Relaxed structures from a DFT study of interstitial H near the interface of pseudomorphic Al0.25Ga0.75As on GaAs(001)

They can include metastable forms and reference structures, such as a clean host or a free molecule. Learned potentials proposed many of the starting structures, and made any amorphous part.

A periodic cell (Al12As96Ga84H, charge +1), relaxed in r2SCAN:
193
Lattice="11.3359 0 0 0 11.3359 0 0 0 34.0223" pbc="T T T"
As 1.422 1.411 0.674
As 7.086 1.412 0.677
As 4.257 4.246 0.673
As 9.925 4.251 0.678
As 1.417 7.079 0.678
As 7.088 7.079 0.676
As 4.257 9.918 0.677
As 9.925 9.916 0.676
Ga 0.011 2.832 2.082
Ga 5.673 2.832 2.088
Ga 2.837 5.658 2.082
Ga 8.507 5.666 2.09
Ga 0.002 8.497 2.09
Ga 5.673 8.498 2.085
Ga 2.837 11.331 2.088
Ga 8.506 11.331 2.085
As 4.254 1.414 3.508
As 9.934 1.41 3.497
As 1.42 4.248 3.512
As 7.091 4.247 3.51
As 4.258 7.07 3.497
As 9.925 7.08 3.514
As 1.421 9.913 3.51
As 7.092 9.913 3.507
Ga 2.839 2.83 4.915
Ga 8.529 2.834 4.9
Ga 0.005 5.663 4.925
Ga 5.675 5.668 4.916
Ga 2.835 8.475 4.9
Ga 8.507 8.498 4.921
Ga 0 11.329 4.916
Ga 5.673 11.331 4.907
As 1.413 1.42 6.34
As 7.12 1.405 6.311
As 9.925 4.247 6.348
As 4.248 4.255 6.34
As 1.421 7.08 6.348
As 7.091 7.079 6.343
As 4.263 9.884 6.311
As 9.926 9.914 6.343
Ga 5.75 2.882 7.685
Ga 2.787 11.254 7.685
Ga 11.318 2.813 7.765
Ga 2.856 5.686 7.765
Ga 8.506 5.668 7.76
Ga 0.001 8.498 7.76
Ga 5.676 8.492 7.756
Ga 8.512 11.328 7.756
As 4.47 1.198 8.958
As 9.901 1.42 9.19
As 1.369 4.299 9.167
As 7.089 4.26 9.195
As 4.248 7.103 9.19
As 9.911 7.093 9.182
As 1.408 9.915 9.195
As 7.116 9.889 9.178
H 3.592 2.076 9.858
Ga 11.308 0 10.592
Ga 8.498 2.842 10.616
Ga 5.669 5.696 10.592
Ga 11.299 5.705 10.624
Ga 2.827 8.506 10.616
Ga 8.512 8.492 10.617
Ga 5.742 11.262 10.648
Ga 2.524 3.145 10.931
As 7.08 1.43 12.035
As 9.905 4.262 12.037
As 1.406 7.099 12.037
As 7.077 7.093 12.034
As 4.238 9.924 12.035
As 9.912 9.927 12.034
As 1.354 1.393 12.087
As 4.276 4.314 12.087
Ga 2.845 0.005 13.482
Ga 8.493 0.006 13.46
Ga 5.663 2.823 13.482
Ga 11.285 2.853 13.501
Ga 2.815 5.719 13.501
Ga 8.489 5.679 13.461
Ga 5.662 8.511 13.46
Ga 11.326 8.515 13.461
As 4.241 1.427 14.89
As 9.89 1.419 14.894
As 1.405 4.263 14.88
As 7.076 4.26 14.874
As 4.25 7.114 14.894
As 9.909 7.095 14.87
As 1.408 9.928 14.874
As 7.078 9.926 14.871
Ga 5.665 0.003 16.3
Ga 11.329 0.008 16.3
Ga 2.82 2.848 16.308
Ga 8.483 2.846 16.311
Ga 5.661 5.675 16.3
Ga 11.322 5.682 16.299
Ga 2.822 8.521 16.311
Ga 8.495 8.509 16.297
As 1.406 1.424 17.709
As 7.071 1.422 17.713
As 4.244 4.262 17.709
As 9.911 4.262 17.708
As 1.406 7.093 17.708
As 7.077 7.092 17.706
As 4.246 9.933 17.713
As 9.912 9.927 17.706
Ga 2.827 0.011 19.132
Ga 8.496 0.006 19.129
Ga 5.657 2.842 19.132
Ga 11.327 2.843 19.129
Ga 2.825 5.678 19.129
Ga 8.494 5.677 19.129
Ga 5.662 8.508 19.129
Ga 11.327 8.51 19.129
As 4.241 1.427 20.544
As 9.91 1.426 20.54
As 1.413 4.255 20.54
As 7.081 4.255 20.54
As 4.242 7.094 20.54
As 9.91 7.094 20.541
As 1.413 9.923 20.54
As 7.082 9.922 20.54
Al 5.663 0.006 21.952
Al 11.33 0.006 21.952
Ga 2.827 2.841 21.969
Ga 8.496 2.84 21.967
Al 5.662 5.674 21.952
Al 11.33 5.674 21.952
Ga 2.828 8.508 21.967
Ga 8.496 8.508 21.968
As 1.408 1.417 23.371
As 7.076 1.417 23.37
As 4.251 4.261 23.371
As 9.919 4.26 23.37
As 1.408 7.085 23.37
As 7.076 7.085 23.37
As 4.252 9.928 23.37
As 9.919 9.928 23.37
Ga 2.83 0.004 24.79
Ga 8.498 0.004 24.79
Ga 5.664 2.838 24.79
Ga 11.332 2.838 24.79
Ga 2.83 5.672 24.79
Ga 8.498 5.672 24.79
Ga 5.664 8.506 24.79
Ga 11.332 8.506 24.79
As 4.247 1.421 26.205
As 9.915 1.421 26.205
As 1.416 4.252 26.205
As 7.084 4.252 26.205
As 4.247 7.089 26.205
As 9.915 7.089 26.205
As 1.416 9.92 26.205
As 7.084 9.92 26.205
Al 5.667 0.002 27.613
Al 11.334 0.002 27.613
Ga 2.832 2.836 27.625
Ga 8.501 2.836 27.625
Al 5.666 5.67 27.613
Al 11.334 5.67 27.614
Ga 2.832 8.504 27.625
Ga 8.5 8.504 27.625
As 1.413 1.413 29.034
As 7.082 1.413 29.034
As 4.255 4.255 29.034
As 9.923 4.255 29.034
As 1.413 7.081 29.034
As 7.081 7.081 29.034
As 4.255 9.923 29.034
As 9.923 9.923 29.034
Ga 8.502 0 30.45
Ga 0 2.834 30.45
Ga 5.67 2.834 30.448
Ga 2.834 5.668 30.45
Ga 8.502 5.668 30.449
Ga 0.001 8.502 30.449
Ga 5.668 8.502 30.45
Ga 2.834 11.335 30.448
As 4.254 1.414 31.866
As 9.92 1.416 31.87
As 1.42 4.248 31.869
As 7.088 4.248 31.869
As 4.252 7.084 31.87
As 9.92 7.084 31.868
As 1.42 9.916 31.869
As 7.088 9.917 31.869
Ga 2.839 2.829 33.278
Ga 8.505 2.833 33.283
Al 0.002 5.666 33.276
Al 5.671 5.666 33.276
Ga 2.836 8.499 33.283
Ga 8.505 8.499 33.281
Al 0.003 11.333 33.276
Al 5.67 11.334 33.276

A periodic cell (Al12As96Ga84H, net moment 1 μB), relaxed in r2SCAN:
193
Lattice="11.3359 0 0 0 11.3359 0 0 0 34.0223" pbc="T T T"
As 1.424 1.402 0.686
As 7.097 1.4 0.682
As 4.262 4.245 0.691
As 9.962 4.236 0.661
As 1.424 7.073 0.693
As 7.096 7.072 0.686
As 4.269 9.882 0.662
As 9.931 9.912 0.693
Ga 0.016 2.826 2.111
Ga 5.683 2.819 2.099
Ga 2.844 5.658 2.112
Ga 8.554 5.658 2.064
Ga 0.009 8.493 2.117
Ga 5.675 8.485 2.11
Ga 2.843 11.284 2.065
Ga 8.512 11.326 2.111
As 4.263 1.349 3.464
As 9.934 1.409 3.525
As 7.152 4.24 3.464
As 1.425 4.25 3.539
As 4.253 7.076 3.538
As 9.928 7.073 3.528
As 1.427 9.911 3.528
As 7.092 9.904 3.525
Ga 2.828 2.736 4.858
Ga 8.515 2.826 4.939
Ga 5.765 5.672 4.859
Ga 8.505 8.492 4.948
Ga 0.009 11.332 4.95
Ga 5.675 11.322 4.94
Ga 11.334 5.665 4.965
Ga 2.836 8.503 4.964
As 4.57 3.931 6.049
As 1.416 1.424 6.373
As 7.126 1.375 6.355
As 9.908 4.254 6.372
As 1.352 7.149 6.38
As 7.076 7.085 6.373
As 4.247 9.929 6.372
As 9.91 9.927 6.362
H 3.573 4.93 6.999
Ga 2.825 0.006 7.794
Ga 5.745 2.755 7.8
Ga 11.325 2.849 7.793
Ga 8.495 5.675 7.794
Ga 5.652 8.511 7.793
Ga 11.295 8.542 7.8
Ga 8.515 11.321 7.787
Ga 2.626 5.876 7.995
As 4.234 1.434 9.209
As 9.906 1.43 9.21
As 7.066 4.266 9.208
As 9.897 7.101 9.218
As 1.399 9.939 9.218
As 7.071 9.931 9.21
As 1.34 4.266 9.278
As 4.235 7.161 9.279
Ga 5.65 0.015 10.631
Ga 11.32 0.022 10.634
Ga 2.819 2.858 10.638
Ga 8.485 2.85 10.631
Ga 5.642 5.68 10.638
Ga 8.478 8.515 10.634
Ga 11.274 5.686 10.678
Ga 2.814 8.562 10.678
As 7.07 1.43 12.046
As 9.903 9.933 12.046
As 1.402 1.436 12.052
As 4.234 4.266 12.057
As 9.873 4.262 12.081
As 1.395 7.105 12.057
As 7.064 7.098 12.052
As 4.238 9.963 12.081
Ga 2.816 0.034 13.487
Ga 8.487 0.012 13.464
Ga 5.655 2.845 13.469
Ga 11.318 2.849 13.471
Ga 2.813 5.686 13.47
Ga 8.466 5.684 13.486
Ga 5.651 8.518 13.471
Ga 11.316 8.519 13.473
As 4.238 1.441 14.896
As 9.903 1.427 14.883
As 1.402 4.264 14.885
As 7.06 4.261 14.896
As 4.234 7.099 14.885
As 9.9 7.1 14.886
As 1.401 9.935 14.886
As 7.073 9.931 14.883
Ga 5.656 0.012 16.299
Ga 11.32 0.012 16.3
Ga 8.488 2.844 16.302
Ga 2.819 2.854 16.309
Ga 5.646 5.68 16.305
Ga 11.32 5.681 16.297
Ga 2.818 8.515 16.301
Ga 8.488 8.516 16.304
As 1.403 1.425 17.714
As 7.073 1.424 17.716
As 4.237 4.266 17.724
As 9.909 4.261 17.713
As 1.403 7.093 17.714
As 7.071 7.093 17.715
As 4.242 9.93 17.713
As 9.909 9.93 17.717
Ga 2.824 0.009 19.128
Ga 8.492 0.009 19.132
Ga 5.658 2.842 19.131
Ga 11.325 2.843 19.13
Ga 2.82 5.68 19.134
Ga 8.491 5.676 19.128
Ga 5.657 8.511 19.13
Ga 11.326 8.511 19.13
As 4.242 1.424 20.547
As 9.91 1.425 20.547
As 1.41 4.255 20.549
As 7.08 4.255 20.547
As 4.242 7.094 20.549
As 9.91 7.092 20.547
As 1.412 9.923 20.547
As 7.079 9.922 20.548
Al 5.662 0.005 21.956
Al 11.33 0.005 21.956
Ga 2.828 2.839 21.969
Ga 8.496 2.839 21.969
Al 5.662 5.673 21.956
Al 11.329 5.673 21.956
Ga 2.828 8.508 21.969
Ga 8.496 8.506 21.969
As 1.41 1.414 23.377
As 7.078 1.414 23.377
As 4.253 4.257 23.377
As 9.921 4.257 23.377
As 1.41 7.082 23.377
As 7.078 7.082 23.377
As 4.253 9.925 23.377
As 9.921 9.925 23.377
Ga 2.833 0 24.793
Ga 8.5 0.001 24.795
Ga 5.667 2.835 24.794
Ga 11.335 2.835 24.795
Ga 2.832 5.669 24.795
Ga 8.501 5.669 24.793
Ga 5.666 8.503 24.795
Ga 11.334 8.503 24.794
As 4.251 1.415 26.21
As 9.919 1.417 26.212
As 1.42 4.247 26.212
As 7.089 4.247 26.21
As 4.251 7.085 26.212
As 9.919 7.084 26.211
As 1.42 9.916 26.211
As 7.088 9.915 26.212
Ga 2.838 2.828 27.63
Ga 8.505 2.832 27.633
Al 0.002 5.666 27.621
Al 5.673 5.665 27.618
Ga 2.836 8.5 27.632
Ga 8.505 8.498 27.631
Al 0.004 11.333 27.62
Al 5.67 11.333 27.621
As 1.419 1.407 29.041
As 7.086 1.408 29.041
As 4.266 4.244 29.035
As 9.928 4.25 29.043
As 1.418 7.076 29.041
As 7.087 7.074 29.041
As 4.26 9.918 29.043
As 9.929 9.917 29.038
Ga 2.846 5.656 30.446
Ga 0.008 2.828 30.458
Ga 5.675 2.827 30.461
Ga 8.509 5.663 30.462
Ga 0.005 8.497 30.459
Ga 5.675 8.494 30.458
Ga 2.84 11.329 30.462
Ga 8.509 11.329 30.454
As 4.259 1.409 31.88
As 9.928 1.406 31.872
As 1.437 4.241 31.868
As 7.095 4.241 31.88
As 4.26 7.066 31.867
As 9.927 7.08 31.879
As 1.425 9.908 31.879
As 7.097 9.91 31.872
Ga 2.843 2.825 33.298
Ga 8.516 2.821 33.292
Al 0.026 5.662 33.276
Al 5.678 5.658 33.291
Ga 2.841 8.475 33.283
Ga 8.51 8.497 33.298
Al 0.006 11.328 33.29
Al 5.68 11.322 33.285

A periodic cell (Al12As96Ga84H, net moment 1 μB), relaxed in r2SCAN:
193
Lattice="11.3359 0 0 0 11.3359 0 0 0 34.0223" pbc="T T T"
As 1.418 1.42 0.695
As 7.086 1.418 0.696
As 4.255 4.257 0.694
As 9.925 4.258 0.696
As 1.417 7.087 0.696
As 7.085 7.087 0.695
As 4.257 9.926 0.696
As 9.925 9.926 0.694
Ga 2.839 0.007 2.115
Ga 8.508 0.005 2.115
Ga 0.006 2.84 2.115
Ga 5.67 2.839 2.114
Ga 2.837 5.672 2.114
Ga 8.506 5.675 2.115
Ga 0.004 8.509 2.115
Ga 5.673 8.507 2.115
As 4.257 1.422 3.533
As 9.928 1.421 3.53
As 1.421 4.258 3.533
As 7.087 4.257 3.528
As 4.256 7.088 3.528
As 9.923 7.092 3.531
As 1.42 9.929 3.53
As 7.09 9.924 3.531
Ga 5.673 0.003 4.948
Ga 2.838 2.84 4.948
Ga 8.508 2.841 4.939
Ga 0.001 5.675 4.948
Ga 5.673 5.675 4.947
Ga 2.84 8.51 4.939
Ga 8.508 8.51 4.95
Ga 0.009 0.011 4.953
As 1.426 1.428 6.372
As 7.099 1.42 6.357
As 4.257 4.258 6.364
As 9.917 4.257 6.359
As 1.418 7.1 6.357
As 7.09 7.091 6.364
As 4.256 9.919 6.359
As 9.926 9.928 6.367
Ga 2.851 0.007 7.786
Ga 8.513 0.009 7.787
Ga 0.006 2.852 7.786
Ga 5.696 2.851 7.768
Ga 2.849 5.698 7.768
Ga 8.508 5.676 7.779
Ga 0.008 8.514 7.787
Ga 5.675 8.509 7.779
As 4.314 1.401 9.181
As 9.928 1.427 9.206
As 1.4 4.316 9.181
As 7.094 4.261 9.202
As 4.26 7.096 9.202
As 9.918 7.097 9.198
As 1.425 9.929 9.206
As 7.096 9.919 9.198
H 1.708 1.709 9.472
Ga 2.753 2.755 10.542
Ga 0.003 0.004 10.632
Ga 8.504 2.836 10.619
Ga 5.65 5.651 10.619
Ga 11.324 5.696 10.63
Ga 2.835 8.506 10.619
Ga 8.493 8.494 10.62
Ga 5.694 11.325 10.63
As 7.092 1.42 12.042
As 4.208 4.209 11.995
As 9.919 4.255 12.038
As 1.418 7.093 12.042
As 7.072 7.073 12.033
As 4.254 9.921 12.038
As 9.91 9.911 12.037
As 1.397 1.397 12.101
Ga 5.648 2.833 13.436
Ga 2.831 5.649 13.436
Ga 11.319 2.845 13.481
Ga 8.494 5.665 13.453
Ga 5.664 8.495 13.453
Ga 11.329 8.502 13.457
Ga 2.844 11.32 13.481
Ga 8.501 11.33 13.457
As 4.253 1.417 14.878
As 9.908 1.412 14.882
As 7.071 4.245 14.861
As 1.416 4.255 14.878
As 4.244 7.072 14.861
As 9.912 7.082 14.871
As 1.411 9.909 14.882
As 7.081 9.914 14.871
Ga 2.831 2.832 16.293
Ga 8.486 2.832 16.29
Ga 5.663 5.664 16.282
Ga 11.33 5.669 16.29
Ga 2.83 8.487 16.29
Ga 8.498 8.499 16.29
Ga 5.667 11.331 16.29
Ga 11.333 11.334 16.292
As 1.413 1.414 17.707
As 7.078 1.411 17.71
As 9.912 4.249 17.701
As 4.25 4.251 17.705
As 1.41 7.079 17.71
As 7.078 7.079 17.702
As 4.248 9.913 17.701
As 9.916 9.917 17.706
Ga 5.663 2.832 19.123
Ga 11.33 2.833 19.12
Ga 2.831 5.664 19.123
Ga 8.497 5.666 19.12
Ga 5.664 8.498 19.12
Ga 11.332 8.501 19.124
Ga 2.832 11.331 19.12
Ga 8.499 11.333 19.124
As 4.245 1.415 20.541
As 9.914 1.417 20.542
As 1.414 4.246 20.541
As 7.084 4.247 20.541
As 4.246 7.085 20.541
As 9.913 7.084 20.54
As 1.416 9.915 20.542
As 7.083 9.914 20.54
Al 11.334 -0.001 21.952
Ga 2.83 2.831 21.964
Ga 8.499 2.833 21.965
Al 5.666 5.667 21.952
Al 11.333 5.667 21.951
Ga 2.832 8.501 21.965
Ga 8.499 8.5 21.964
Al 5.666 11.334 21.951
As 1.41 1.411 23.376
As 7.079 1.411 23.374
As 4.253 4.254 23.373
As 9.921 4.254 23.375
As 1.41 7.08 23.374
As 7.078 7.079 23.375
As 4.253 9.922 23.375
As 9.921 9.922 23.374
Ga 2.833 0 24.794
Ga 8.501 0 24.794
Ga 5.666 2.834 24.793
Ga 11.335 2.834 24.794
Ga 2.833 5.667 24.793
Ga 8.501 5.668 24.794
Ga 5.667 8.502 24.794
Ga 11.335 8.502 24.794
As 4.249 1.419 26.213
As 9.916 1.418 26.213
As 1.418 4.25 26.213
As 7.085 4.25 26.212
As 4.248 7.086 26.212
As 9.917 7.087 26.213
As 1.417 9.918 26.213
As 7.086 9.918 26.213
Al 0 0.001 27.624
Al 5.668 0.001 27.624
Ga 2.834 2.835 27.636
Ga 8.502 2.835 27.635
Al 0 5.67 27.624
Al 5.668 5.669 27.623
Ga 2.834 8.503 27.635
Ga 8.502 8.503 27.636
As 1.413 1.415 29.046
As 7.081 1.415 29.046
As 4.256 4.257 29.046
As 9.923 4.257 29.045
As 1.413 7.083 29.046
As 7.081 7.082 29.046
As 4.255 9.924 29.045
As 9.924 9.925 29.046
Ga 2.836 0.002 30.465
Ga 8.503 0.003 30.465
Ga 0.001 2.837 30.465
Ga 5.67 2.837 30.465
Ga 2.835 5.671 30.465
Ga 8.503 5.67 30.465
Ga 0.002 8.505 30.465
Ga 5.669 8.505 30.465
As 4.252 1.42 31.884
As 9.92 1.421 31.884
As 1.419 4.254 31.884
As 7.088 4.253 31.885
As 4.252 7.089 31.885
As 9.92 7.089 31.884
As 1.42 9.921 31.884
As 7.087 9.921 31.884
Al 0.003 0.005 33.297
Al 5.671 0.004 33.297
Ga 2.837 2.838 33.303
Ga 8.505 2.838 33.306
Al 0.003 5.673 33.297
Al 5.67 5.672 33.297
Ga 2.837 8.506 33.306
Ga 8.505 8.506 33.304

A periodic cell (Al12As96Ga84H, charge -1), relaxed in r2SCAN:
193
Lattice="11.3359 0 0 0 11.3359 0 0 0 34.0223" pbc="T T T"
As 9.978 4.231 0.644
As 4.272 9.866 0.646
As 1.419 1.399 0.685
As 7.09 1.405 0.692
As 4.262 4.246 0.708
As 1.42 7.073 0.699
As 7.098 7.075 0.686
As 9.928 9.915 0.696
Ga 8.568 5.648 2.05
Ga 0.015 2.826 2.122
Ga 5.681 2.82 2.143
Ga 2.839 5.661 2.134
Ga 0.004 8.497 2.131
Ga 5.674 8.485 2.121
Ga 2.852 11.271 2.051
Ga 8.508 11.329 2.123
As 4.219 1.342 3.456
As 9.922 1.419 3.536
As 7.158 4.284 3.456
As 9.916 7.079 3.527
As 1.421 9.922 3.527
As 7.081 9.915 3.535
As 1.403 4.263 3.551
As 4.239 7.096 3.551
Ga 5.667 0.026 4.945
Ga 2.819 2.784 4.902
Ga 8.474 2.834 4.944
Ga 5.717 5.681 4.903
Ga 0.005 0.005 4.954
Ga 11.323 5.686 4.977
Ga 2.816 8.514 4.976
Ga 8.495 8.495 4.953
As 4.911 3.589 5.715
As 1.4 1.438 6.384
As 7.136 1.364 6.394
As 9.897 4.255 6.375
As 1.375 7.126 6.4
As 7.063 7.1 6.384
As 4.246 9.94 6.374
As 9.933 9.903 6.364
H 3.627 4.881 6.981
Ga 2.823 0.02 7.791
Ga 5.704 2.796 7.809
Ga 11.318 2.859 7.81
Ga 8.481 5.678 7.792
Ga 5.642 8.519 7.81
Ga 11.316 8.521 7.8
Ga 8.537 11.3 7.778
Ga 2.74 5.763 7.882
As 4.224 1.443 9.225
As 9.901 1.427 9.218
As 7.058 4.277 9.225
As 9.892 7.102 9.219
As 1.399 9.945 9.22
As 7.075 9.936 9.218
As 1.354 4.29 9.261
As 4.211 7.148 9.263
Ga 5.647 0.02 10.627
Ga 11.321 0.027 10.633
Ga 2.799 2.867 10.631
Ga 8.481 2.855 10.627
Ga 5.634 5.702 10.631
Ga 8.474 8.516 10.633
Ga 11.282 5.686 10.661
Ga 2.815 8.556 10.662
As 7.066 1.435 12.05
As 9.902 9.935 12.049
As 1.4 1.439 12.06
As 4.23 4.271 12.053
As 9.879 4.264 12.076
As 1.392 7.109 12.056
As 7.062 7.101 12.06
As 4.237 9.958 12.077
Ga 2.818 0.033 13.479
Ga 8.485 0.016 13.459
Ga 5.649 2.853 13.461
Ga 11.315 2.852 13.469
Ga 2.812 5.689 13.462
Ga 8.469 5.683 13.478
Ga 5.649 8.521 13.47
Ga 11.316 8.521 13.467
As 4.237 1.442 14.896
As 9.9 1.43 14.886
As 1.401 4.268 14.887
As 7.06 4.263 14.895
As 4.232 7.101 14.887
As 9.899 7.101 14.887
As 1.401 9.937 14.887
As 7.072 9.936 14.886
Ga 5.655 0.016 16.296
Ga 11.319 0.014 16.296
Ga 8.485 2.846 16.3
Ga 2.818 2.855 16.304
Ga 5.646 5.683 16.3
Ga 11.319 5.684 16.295
Ga 2.817 8.518 16.299
Ga 8.486 8.517 16.3
As 1.402 1.428 17.715
As 7.071 1.426 17.719
As 4.237 4.267 17.723
As 9.908 4.264 17.715
As 1.402 7.096 17.716
As 7.069 7.095 17.716
As 4.24 9.933 17.715
As 9.908 9.932 17.717
Ga 2.822 0.011 19.127
Ga 8.491 0.01 19.13
Ga 5.656 2.845 19.13
Ga 11.324 2.845 19.128
Ga 2.82 5.681 19.131
Ga 8.489 5.679 19.127
Ga 5.656 8.513 19.128
Ga 11.324 8.513 19.129
As 4.24 1.426 20.549
As 9.909 1.426 20.549
As 1.409 4.257 20.549
As 7.079 4.257 20.549
As 4.24 7.095 20.549
As 9.908 7.094 20.548
As 1.411 9.925 20.549
As 7.078 9.924 20.549
Al 5.661 0.006 21.956
Al 11.328 0.007 21.957
Ga 2.826 2.841 21.969
Ga 8.495 2.84 21.969
Al 5.66 5.675 21.957
Al 11.328 5.675 21.957
Ga 2.827 8.508 21.969
Ga 8.494 8.508 21.969
As 1.408 1.416 23.378
As 7.077 1.415 23.378
As 4.251 4.259 23.378
As 9.92 4.258 23.377
As 1.409 7.084 23.378
As 7.076 7.084 23.378
As 4.252 9.925 23.377
As 9.919 9.926 23.378
Ga 2.831 0.001 24.794
Ga 8.499 0.002 24.798
Ga 5.665 2.836 24.796
Ga 11.333 2.836 24.797
Ga 2.83 5.67 24.798
Ga 8.5 5.67 24.794
Ga 5.665 8.504 24.797
Ga 11.333 8.504 24.797
As 4.25 1.414 26.209
As 9.917 1.419 26.214
As 1.418 4.248 26.214
As 7.089 4.248 26.209
As 4.25 7.086 26.214
As 9.917 7.084 26.211
As 1.419 9.917 26.211
As 7.086 9.916 26.214
Ga 2.836 2.827 27.634
Ga 8.503 2.834 27.638
Al 0 5.666 27.625
Al 5.673 5.666 27.621
Ga 2.834 8.502 27.638
Ga 8.503 8.497 27.636
Al 0.003 11.334 27.623
Al 5.667 11.334 27.625
As 1.418 1.406 29.043
As 7.083 1.41 29.041
As 4.268 4.241 29.03
As 9.926 4.252 29.046
As 1.417 7.076 29.041
As 7.086 7.074 29.043
As 4.258 9.919 29.046
As 9.929 9.917 29.036
Ga 2.848 5.652 30.444
Ga 0.007 2.828 30.466
Ga 5.673 2.827 30.47
Ga 8.506 5.662 30.472
Ga 0.003 8.498 30.464
Ga 5.673 8.494 30.465
Ga 2.838 11.331 30.472
Ga 8.507 11.33 30.455
As 4.257 1.412 31.886
As 9.922 1.405 31.869
As 1.442 4.241 31.864
As 7.092 4.241 31.886
As 4.259 7.059 31.863
As 9.925 7.083 31.882
As 1.422 9.907 31.882
As 7.096 9.914 31.869
Ga 2.842 2.83 33.316
Ga 8.513 2.817 33.304
Al 0.033 5.663 33.274
Al 5.672 5.658 33.305
Ga 2.839 8.464 33.285
Ga 8.505 8.503 33.306
Al 0.001 11.33 33.295
Al 5.681 11.324 33.293
